Calculated properties

When the (110) surface of Zn3Ni2Pd (P4/mmm, No. 123) (slab thickness = 3.9 Å) is calculated with GAM (remark: doubtful: it includes the strain energy of another functional's geometry), the specific surface energy is 1.43 J m⁻². We ran DFT-r2SCAN on PtV3Zr2 (P63/mmc, No. 194) and found that its average DOS within approximately ±0.4 eV of the Fermi level is 0.918 states/eV per atom. We ran LDA+SOC on the (100) surface of NiPtCo2 (I4/mmm, No. 139) (slab thickness = 3.6 Å) and found that its net magnetic moment μ is 1.24 Bohr magnetons per atom. When the Al_Ga defect (next to 8 Ga, 2 Mg and 2 Zn) in ordered Mg0.5Zn0.5Ga3 (P4/mmm, No. 123) (1 out of 24) is calculated with DFT-r2SCAN, the substitution energy is -0.03 eV. We ran PET-MAD-S 1.6 (machine-learned potential) on the Sn_Sb defect (next to 1 Ga and 3 In) in Ga6In2As5Sb3 (P3m1, No. 156) (1 out of 9) and found that its substitution energy is 0.72 eV. We ran DFT-HSE06 on the (100) surface of NiRb2Cl5 (I4mm, No. 107) (slab thickness = 7.0 Å) and found that its EA is 5.62 eV. We ran SG4 on Sn2Pd3Mg2 (R3m, No. 160) and found that its average DOS within approximately ±0.4 eV of the Fermi level is 0.380 states/eV per atom. When the neutral V_Se defect (site 1 of 4) in PtSnSe4 (P-3m1, No. 164) (48 atoms per supercell) is calculated with r²SCAN+D3(BJ), the average displacement of first-nearest-neighbor atoms away from the defect site is 0.055 angstrom and the largest displacement of a host atom is 0.107 angstrom. We ran DFT-HSE06 on Pd5AuIn2 (I4/mmm) (remark: doubtful) and found that its average DOS within approximately ±0.4 eV of the Fermi level is 0.259 states/eV per atom. When AlCu4 (C2/m, No. 12) is calculated with DFT-r2SCAN, the volume per atom is 12.2 Å3/atom. We ran BLYP on the Ga_Al defect (6-fold site) in Al3Pt2 (P-3m1, No. 164) (1 out of 27) and found that its average DOS within approximately ±0.4 eV of the Fermi level is 0.190 states/eV per atom. We ran DFT-HSE06 on the (100) surface of Sn2Ti2Sc2O (I4/mmm, No. 139) (slab thickness = 8.2 Å) and found that its average DOS within approximately ±0.2 eV of the Fermi level is 0.741 states/eV per atom.